We ran rigid-ion Morse (force field) on low quartz (SiO<sub>2</sub>) and found that its energy relative to the P6222 structure is -11.91 meV/atom.